{"compound": "one Al atom on free-standing monolayer 1H-WSe2 with a vacancy of one W and all its six Se neighbours", "system": "where it lands, in a periodic sheet of 74 atoms", "method": "r2SCAN+rVV10", "energy of the highest occupied state referenced to the atom-side vacuum level [eV]": -5.31, "lowest unoccupied molecular orbital (LUMO) energy with respect to the vacuum on the atom's side of the sheet [eV]": -5.22}
{"compound": "La7Pd3", "space_group": "P63mc, No. 186", "system": "r2SCAN structure", "method": "hybrid DFT (HSE06)", "average Fermi velocity [×10⁵ m/s]": 2.40}
{"compound": "α-tin monoxide", "system": "As_O center, with the pure elements as reservoirs", "method": "r2SCAN+rVV10 with HSE06 band edges", "remark": "an unsure finite-size correction; not converged with the cell's size; not checked against measurements", "defect formation energy at mid-gap [eV]": 5.36, "lowest-formation-energy charge state at midgap [e]": -1}
{"compound": "the gas-phase reaction Zn(iPr)2 + H2O → Zn(iPr)(OH) + C3H8", "method": "ωB97M(2)//PBE0-D3(BJ)", "remark": "not checked against measurements; the barrier from the reactants' complex may be much higher", "enthalpy of activation, ΔH‡, at T = 298 K for a single step, with separated reactants as the zero of enthalpy [kJ/mol]": 78.2}
{"compound": "extra carbon atom in an interstitial position near the SiO2/SiC(1-100) boundary (4H polytype)", "system": "3.9 Å into the 4H-SiC from interface 1, bonded to 1 C + 2 Si at charge +2, bonded to 1 C + 3 Si at charge -2", "method": "HISS", "remark": "one site in one model; the same calculation in HSE06 missed its lab check", "defect level (+2/+1) above EV of 4H-SiC [eV]": 1.00, "defect level (+1/0) above EV of 4H-SiC [eV]": 1.76, "defect level (0/-1) above EV of 4H-SiC [eV]": 2.83, "defect level (-1/-2) above EV of 4H-SiC [eV]": 3.37}
{"compound": "Ir(acac)2* → Ir(acac)* + acac* on Ir(211)", "system": "acac: acetylacetonate", "method": "harmonic transition-state theory on rev-vdW-DF2", "remark": "this method missed its lab check on barriers; the saddle is mainly another motion than the bond's breaking", "base-10 logarithm of the forward reaction rate constant in s⁻¹ at 200 °C": 7.2, "base-10 logarithm of the forward reaction rate constant in s⁻¹ at 300 °C": 8.3, "base-10 logarithm of the forward reaction rate constant in s⁻¹ at 400 °C": 9.0, "common logarithm of the rate constant of the back reaction in s⁻¹ per site, at 300 °C and unit coverages": 4.1}
{"compound": "fifth transition state in the aqueous cleavage of the Si-N bond of Si(NH2)2F-NHSiH3 (a cluster model of silicon nitride) by acid hydrolysis with H3O⁺", "system": "3 further explicit waters, etchant at 1 mol/L, associative path; at this point: 3 H transfers", "method": "ωB97M-V/SMD//B3LYP-D4", "WBI of the Si–N bond to the leaving group": 0.59, "central Si atomic charge (IAO) [e]": 1.80, "charge of the departing N atom in the intrinsic atomic orbital basis [e]": -1.14}
{"compound": "NiAl (CsCl structure) Σ3 (112)[1-10] STGB containing Si substituted for Al", "system": "4.98 solute atoms per nm²", "method": "PBEsol + Landauer transport", "remark": "the same calculation in r2SCAN missed its lab check on pure metals' clean boundaries; may not be converged", "excess specific resistance relative to the clean boundary [fΩ m²]": 0.092, "ASR (area-specific resistance) [fΩ m²]": 0.373, "electron reflection coefficient R (mean) [%]": 28.1, "Landauer conductance per unit cross-sectional area [×10¹⁵ S/m²]": 0.7543}
{"compound": "boron–oxygen neutral-atom pair in isolation", "system": "lowest electronic state found, relative to the separate atoms", "method": "scalar-relativistic CCSD(T)", "remark": "not checked against measurements", "potential energy of interaction with the atoms 0.25 Å apart [eV]": 629.0, "potential energy of interaction with the atoms 0.3 Å apart [eV]": 422.5, "potential energy of interaction with the atoms 0.35 Å apart [eV]": 299.3, "potential energy of interaction with the atoms 0.4 Å apart [eV]": 221.8, "potential energy of interaction with the atoms 0.45 Å apart [eV]": 169.5, "potential energy of interaction with the atoms 0.5 Å apart [eV]": 127.7}
{"compound": "TiSi2 (titanium disilicide)", "space_group": "Cmcm, No. 63", "system": "anti-site disordering, long-range order parameter 0.50, where 1 is ordered and 0 random", "method": "DFT-PBEsol", "remark": "the lattice partly rebuilt itself on relaxing; a cell changed shape, which a film might not allow", "theoretical density [g/cm³]": 3.99, "relative volume difference from the pristine crystal with the same number of sites (uncertain by 0.5 percentage points or more) [%]": 3.6}
{"compound": "β-Si3N4(0001) with 6.0 OH and 6.0 NH per nm²", "system": "reaction O-H* + Hf(NMe2)4 → O-Hf(NMe2)3* + HNMe2 (Hf(NMe2)4 = tetrakis(dimethylamido)hafnium) at a full inhibitor layer of bis(dimethylamino)dimethylsilane (bound by SiMe2(NMe2)2 + H* → SiC4H12N* + C2H7N; 2.0 per nm²), 1.50 nm² cell, gas at 10 Pa", "method": "transition-state theory on r2SCAN+rVV10", "remark": "not checked against measurements; a higher saddle may lie on the way; from a constrained structure, not a true saddle; the slab has a lower form; with estimated vibrations", "Arrhenius activation energy for reaction from the adsorbed state (250 °C) [eV]": 2.17, "base-10 logarithm of the Arrhenius A factor for reaction from the adsorbed precursor state in s⁻¹ at 250 °C": 12.4, "log10 of the surface reaction rate constant relative to the adsorbed state, k in s⁻¹, T = 250 °C": -8.5, "log10 γ (γ = reaction probability per collision) at 250 °C": -23.2}
{"compound": "O/TiN(111) (1 ML in bulk-continuation N sites, 1/3 of the O present as OH)", "system": "F atom (bonded to Ti of the surface; accepting an H bond from O) of reacted NF3 (split into F2N (on Ti) and F (on Ti)), coverage 1.08 per nm²", "method": "PBEsol ΔSCF on r2SCAN+rVV10 geometries", "remark": "not checked against measurements; an idealized termination; other products may be lower", "ΔBE(F 1s) vs. F bonded to N in NF3(g) (adsorbate-free surface work function Φ added) [eV]": -6.68}
{"compound": "otherwise clean Si(001)-(2×1) with one C substituent in the nearest equivalent top site unbonded to the site", "system": "reaction SiH2* → SiH* + H* (decomposition of an adsorbed fragment; the group's H moves to a surface Si atom that is bonded to its site) bridging neighbouring atoms of two dimers in one row (Si and Si), 2.36 nm² cell", "method": "r2SCAN+rVV10", "remark": "a state with two lone dangling bonds may have a lower, spin-polarized form", "length of the newly formed H-Si bond in the product [Å]": 1.49}
{"compound": "gas-phase dissociation Ru(PhEt)⁻ → Ru⁻ + PhEt", "system": "PhEt: ethylbenzene", "method": "ωB97M-V//ωB97X-D3(BJ)", "remark": "not checked against measurements; an atom's spin-orbit lowering may be too small", "dissociation energy at 0 K [eV]": 1.27}
{"compound": "formation of CH3COOH and Ge(SiH3)3(OSiH2OH) from CH3C(O)OOH and Ge(SiH3)3(SiH2OH) in aqueous solution", "system": "undissociated molecules at 1 mol/L in pure water, no explicit solvent", "method": "PBE0-D3(BJ)/SMD//B3LYP-D4", "remark": "checked against only a few measurements", "Gibbs free energy of reaction at 25 °C [kJ/mol]": -411.6}
{"compound": "gas-phase dissociation SnH(OMe)2 → Sn(OMe)2 + H", "method": "r2SCAN-D4//ωB97X-D3(BJ)", "remark": "not checked against measurements", "bond dissociation energy at 0 K [eV]": 1.02}
{"compound": "GaN (gallium nitride)", "space_group": "P63mc, No. 186", "system": "wurtzite structure, under a constant hydrostatic pressure of 4 GPa, in tension along [2-1-10], other stresses relaxed, stress and strain counted from the hydrostatic state", "method": "DFT (r2SCAN)", "lateral strain ε_lat normal to the plane containing the load axis and [0001] at 26.2% longitudinal tensile strain [%]": -12.9}
{"compound": "D03 LaMg3", "system": "r2SCAN structure", "method": "r2SCAN with spin–orbit coupling + Boltzmann transport with a constant mean free path", "remark": "the same calculation in r2SCAN missed its lab check", "ordinary Hall coefficient for ωcτ ≪ 1 at 295 K (RH < 0 for electrons) [×10⁻¹⁰ m³/C]": -2.02}
{"compound": "gas-phase reaction ZrCl3(NHMe) → ZrCl3 + NHMe", "method": "ωB97M(2)//PBE0-D3(BJ)", "remark": "not checked against measurements", "DH_298 (bond dissociation enthalpy) [kJ/mol]": 395.9}
{"compound": "an extra Rh atom in fluorosilicate glass (SiOF) with 7% F", "system": "charge +3, mean over cells' lowest sites", "method": "DFT (r2SCAN)", "remark": "the glass is a bond-switching model", "Bader charge of Rh [e]": 1.43, "total spin magnetic moment [Bohr magnetons]": 0}
{"compound": "acac(ads) + CH3CH2OH(ads) → Hacac(ads) + CH3CH2O(ads) on Mo(110)", "system": "Hacac: acetylacetone (enol), acac: acetylacetonate", "method": "optB88-vdW//rev-vdW-DF2", "remark": "not checked against measurements", "ΔE_rxn (species adsorbed separately) [eV]": -0.27}
{"compound": "alpha-quartz silica", "space_group": "P3221, No. 154", "system": "(Va_O + P_Si) complex, net spin 0 μB at charge +3 and 1 μB at charge +2, in a metastable form at charge +2", "method": "DD-r2SCAN", "remark": "it has rearranged away from the named sites; the pair isn't bound at some charges; an unsure charge correction; such values missed their lab check", "vertical PL energy, conduction band electron captured by the defect at q = +3 [eV]": 3.10, "vertical optical transition energy for electron ionization at q = +2 [eV]": 7.94, "vertical PL energy, valence band hole captured by the defect at q = +2 [eV]": 2.64, "optical ionization energy (vertical) for hole detrapping from charge +3 [eV]": 7.48}
{"compound": "bixbyite indium oxide", "system": "(H_i + Ga_In) complex, charge +1, C1 symmetry, local vibrational mode: the 3rd highest of 4, a bend or wag of H across its bond to O", "method": "DFT (r2SCAN)", "Δω_harm (H→D at the defect) [cm^-1]": -242.9, "harmonic frequency ratio r = ω(H)/ω(D) for deuterium substitution of the defect's hydrogen": 1.365, "harmonic isotopic shift on replacing ¹⁶O with ¹⁸O at a site 0.98 Å from the defect's H [cm^-1]": -2.0}
{"compound": "reaction Ru(CH2CHCHCH)(PhEt)* → Ru(PhEt)* + CH2CHCHCH* on Ru(10-15)", "system": "PhEt: ethylbenzene", "method": "optB88-vdW//rev-vdW-DF2", "remark": "this method puts whole depositions too far uphill", "ΔE_rxn (species adsorbed separately) [eV]": 0.04}
{"compound": "BH3* → BH2* + H* on Ni(111)", "method": "RPBE//rev-vdW-DF2", "remark": "not checked against measurements", "ΔE_rxn (species adsorbed separately) [eV]": -0.08}
{"compound": "TaH3Cp adsorbed on N-terminated ε-TaN(10-11)", "method": "rev-vdW-DF2", "net atoms-in-molecules (AIM) charge of the adsorbate [e]": 0.11, "work function shift on adsorption at 1 adsorbate per 1.12 nm² [eV]": -0.68, "largest harmonic frequency of the adsorbed species [cm^-1]": 3165}
{"compound": "Si dangling bond (backed by two O and one Si) with As in place of the Si near the interface of SiO2 on Si(110)", "system": "1.4 Å into the amorphous SiO2 from interface 1", "method": "DFT (r2SCAN)", "remark": "one site in one model; not checked against measurements", "passivation reaction energy (negative if exothermic) exchanging atoms with grey As and Si (Fermi level at mid-gap of Si) [eV]": 1.28}
{"compound": "RuAl (ruthenium aluminide)", "space_group": "Pm-3m, No. 221", "system": "Sn_Al center", "method": "r2SCAN + defect scattering theory", "remark": "not checked against measurements", "Δρ0/c in the dilute limit [μΩ cm per at.%]": 0.257}
{"compound": "Al(CH2CHCH2)I2(ads) → AlI2(ads) + CH2CHCH2(ads) on mixed-terminated (Al/Rh) RhAl(110)", "method": "harmonic transition-state theory on RPBE//rev-vdW-DF2", "base-10 logarithm of the forward reaction rate constant in s⁻¹ at 200 °C": 3.9, "base-10 logarithm of the forward reaction rate constant in s⁻¹ at 300 °C": 5.6, "base-10 logarithm of the forward reaction rate constant in s⁻¹ at 400 °C": 6.7, "log10 of the reaction probability per gas-surface collision at 300 °C": 0.0}
{"compound": "the gas-phase ion-pair formation e⁻ + iPr-amd → CH3CNCH(CH3)2⁺ + NiPr⁻ + e⁻", "system": "parent molecule: the neutral radical of the N,N'-diisopropylacetamidinato ligand", "method": "B2GP-PLYP-D3(BJ)//ωB97X-D3(BJ)", "remark": "not checked against measurements", "thermochemical threshold at 0 K [eV]": 8.40}
{"compound": "amorphous Al2O3 surface with an OH density of 7.2 nm⁻²", "system": "reaction O-H* + Mo(MeCp)(CO)2(NO) → O-Mo(CO)2(NO)* + MeCpH (Mo(MeCp)(CO)2(NO) = dicarbonyl(methylcyclopentadienyl)(nitrosyl)molybdenum) at a full inhibitor layer of acetic acid (bound by AcOH + OH* → C2H3O2* + H2O; 5.4 per nm²), less one molecule per cell,, 1.11 nm² cell", "method": "rev-vdW-DF2//r2SCAN+rVV10", "remark": "not checked against measurements; a higher saddle may lie on the way; an unconfirmed saddle; one patch of a glass that a learned potential made; the reference layer relaxed to a lower form; the slab has a lower form", "transition-state level, with the zero of energy at the separated reactants [eV]": 2.17, "barrier height measured from the adsorbed state [eV]": 2.94, "inhibitor-induced shift in transition-state energy (inhibited minus uninhibited surface, each at its best site) [eV]": 1.86}
{"compound": "gas-phase dissociative ionization e⁻ + IrCp(OH2) → Ir(OH2) + Cp⁺ + 2 e⁻", "method": "r2SCAN-D4//ωB97X-D3(BJ)", "remark": "not checked against measurements; includes a large, rough spin-orbit shift; a ground state's spin is unsure", "thermochemical threshold at 0 K [eV]": 11.66}